DFT results

Task: estimate the r2SCAN+rVV10 result for a C atom (bonded to 2 H, and to Si and Co of the surface) of intact adsorbed CH2 on bare CoSi2(111), ending in a Si-Co-Si trilayer (coverage 0.91 per nm²).
Answer: bond distance R(C–H) 1.09 Å, interatomic distance of the C-Si bond (adsorbate to substrate) 1.83 Å, interatomic distance of the C-Co bond (adsorbate to substrate) 2.08 Å and z coordinate relative to the highest non-hydrogen atom of the slab without adsorbate 1.3 Å

Task: estimate the r2SCAN+rVV10 result for a C atom (in a molecule with no bond to the surface; bonded to 2 H, C and S) of intact adsorbed HexSH on α-cristobalite SiO2(101) slab with single (Q3) silanols at a coverage of 4.9 nm⁻² (coverage 0.61 per nm²).
Answer: bond distance R(C–H) 1.09 Å, C–C bond length 1.52 Å, bond distance R(C–S) 1.83 Å and z coordinate relative to the highest non-hydrogen atom of the slab without adsorbate 1.5 Å